DFT results

A Bi substitutional on Te in rhombohedral Sb2Te3 (space group R-3m) (6c Wyckoff site, 3 Sb neighbors, mean distance 3.00 Å) was studied in hybrid DFT (HSE06), where its minimum Bi–Sb interatomic distance in charge state -1 equals 2.99 angstrom and its off-centre displacement of the Bi atom at charge -1 equals 0.35 angstrom.